Computed values

Compound & System & Method & Remark & Energy of the crystal that it was cut from relative to the bulk monoclinic (P21/c) phase [meV per cation] \\
\hline
free-standing HfO2 slab (parent phase: polar orthorhombic Pca21, orientation: (101), cation layers: 10) & bare slab, polar direction along c & LDA on r2SCAN+rVV10 geometries & not checked against measurements & 48.6 \\
slab model of the tetragonal ZrO2 (112) surface (P42/nmc, free-standing, 8 cation layers) & top and bottom surfaces each with 3 H2O added per 37 Å², Miller indices of the 3.6 × 3.6 × 5.2 Å cell & PBEsol on r2SCAN+rVV10 geometries & not checked against measurements & 78.7 \\